First-principles data

Ce-substituted Pca2₁ ZrO₂, 6.25% of cation sites, (111) film at +3% biaxial strain, one quasi-random Zr30Ce2O64 cell, lowest unconstrained path found for polarization reversal in 32 formula units | DFT (PBEsol) (remark: not checked against measurements; its saddle is one of uniform reversal) | polarisation switching barrier: 1.7 meV per formula unit